DFT results

[r2SCAN+rVV10] host In-O bond close to the interface of an amorphous Al2O3 film on amorphous InGaZnO4, 3.3 Å into the amorphous InGaZnO4 from interface 2, total charge 0, reaction: In-O + H2O → In-OH + H-O (remark: one path at one site in one model; may include a change elsewhere in the stack; the products have a lower arrangement; not checked against measurements): energy of the final state relative to the neutral site alone and H2O in the gas = -0.14 eV